First-principles data

r2SCAN+rVV10 run on fluorinated monoclinic HfO2(001), with 7.6 bridging F per nm², Cl atom (bonded to 3 F) of intact adsorbed ClF3, coverage 0.95 per nm² (remark: one of several forms of this termination; the surface is metastable, as it has a lower form; at best metastable, as a reacted form is lower) finished: shortest Cl–F bond length = 1.59 Å, maximum Cl–F bond length = 1.85 Å, perpendicular height above the outermost heavy atom of the adsorbate-free substrate = 1.7 Å